Simulation summary

[HISS] AuCu5Sn6 (No. 162), (11-20) facet, 3.6 Å thin film: computed electronic band gap = 0.00 eV
[SevenNet-0 (machine-learned potential)] Li3Hg2In3Se3S5 (No. 1): bulk modulus B = 34 GPa
[PBEsol] RhPtGe2 (Pmn21), (010) surface, 11.1 Å film: electronic density of states near the Fermi level (within about 0.2 eV) = 0.544 states/eV per atom
[PBEsol] PdAu6In2 (No. 12), (010) facet, 8.2 Å thin film (remark: doubtful): electronic density of states near the Fermi level (within about 0.2 eV) = 0.297 states/eV per atom
[r2SCAN] LaCu2P2 (I4/mmm), (100) surface, 11.6 Å film: WF = 3.94 eV
[PBEsol] YZrZn2 (No. 225): volume per atom = 19.7 A^3/atom
[optB88-vdW] SrSi7P10 (No. 1), Se-on-P substitution (SeP) (site 3 of 10), 1/20 substitution: computed largest eigenvalue gap in the neighborhood of the Fermi level = 0.687 eV, computed energy of the lowest unoccupied state relative to the highest occupied state = 0.000 eV
[PBEsol] BaAg4 (Fmmm): lattice parameter a = 6.468 Å, lattice parameter b = 6.471 Å, unit cell dimension c = 11.38 Å, density = 7.935 g/cc, average nearest-neighbor distance = 2.866 Å, average distance between Ba and its 16 nearest neighbours = 3.575 Å
[HSE06] Hf3Mn2Pd (No. 123), (110) facet, 4.5 Å thin film: electronic density of states near the Fermi level (within about 0.2 eV) = 0.419 states/eV per atom, spin polarization P close to the Fermi level = 22.79 %, maximum local spin moment = 3.785 μB
[PBEsol] MgZn5S3Te3 (No. 156), neutral Te vacancy (VTe) (site 2 of 3), 36-atom simulation cell: computed energy of the lowest unoccupied state relative to the highest occupied state = 0.000 eV
[MVS] AlB2P2As (I-4m2), (100) surface, 8.6 Å film: computed electronic band gap = 0.00 eV
[vdW-DF-cx] Ta4W5 (I4/mmm), V substituting for W (next to 8 W), 1 in 15 (remark: doubtful: it includes the strain energy of another functional's geometry): substitution energy = 0.26 eV
[PET-OMAD-S (machine-learned potential)] Sc2PdCu (P4/mmm): lowest q = 0 optical phonon frequency ν_opt (minus sign if imaginary) = 110.9 cm⁻¹
[r2SCAN] YCuAl2 (No. 12), neutral interstitial O atom (O(i)), 36-atom simulation cell: max. displacement of host atoms = 0.224 Å
[PET-OMat-S (machine-learned potential)] Hg5ZnS3Se3 (No. 156), Sb-on-S substitution (SbS) (site 3 of 3), 1/9 substitution: substitution energy = 1.48 eV
[r2SCAN+D3(BJ)] VSn2Se6 (No. 12): volume per atom = 24.2 A^3/atom